optB88-vdW//rev-vdW-DF2 run on reaction Ru(acac)2* + O* → Ru(acac)* + CH3C(O)2CHC(CH3)O* on Ru(0001), acac: acetylacetonate (remark: this method puts whole depositions too far uphill) finished: ΔE of reaction with adsorbates at infinite separation = 1.25 eV
optB88-vdW//r²SCAN+rVV10 run on clean Mo(110) surface, reaction Zr(NMe2)4 → C8H23N4Zr* + H* (by C-H scission; Zr(NMe2)4 = tetrakis(dimethylamido)zirconium), 1.12 nm² supercell (remark: not checked against measurements) finished: adsorbed-product state energy with respect to the isolated reactants (with annealing of the surface) = -4.08 eV